Calculated properties

1. clean cubic TaN(100) in a distorted geometry, surface N atom (bonded to 5 Ta, and to Ti of the adsorbate; 0.6 Å below the adsorbate-free surface's top heavy atom) beside intact adsorbed Ti(OiPr)4, coverage 0.65 × 10¹⁴ cm⁻²: r2SCAN+rVV10 (remark: the thin slab distorts; the surface is metastable, as it has a lower form) length of the shortest nitrogen–tantalum bond 2.16 Å, N-Ta bond length (max) 2.24 Å, nitrogen–titanium bond distance to the adsorbate 2.00 Å